When an O atom (bonded to 2 In and 1 Ga; to 3 In and 1 Ga without the defect; 1.84 Å from the defect) at interstitial H (charge -1; as a hydroxyl; nearest metals In at 2.5 Å, Zn at 2.6 Å, In at 2.6 Å, Ga at 2.8 Å and Zn at 2.8 Å) in melt-quenched amorphous InGaZnO4 (quench rate 3 K/ps) is calculated with r2SCAN meta-GGA (remark: such values missed their lab check; a learned potential made the glass; it may ionize in a larger cell; metals trap two of the electrons, and in HSE06 such forms are almost never as stable as charge +1), the C_Q(¹⁷O) is 2.98 MHz and the asymmetry parameter of the nuclear quadrupole interaction is 0.39.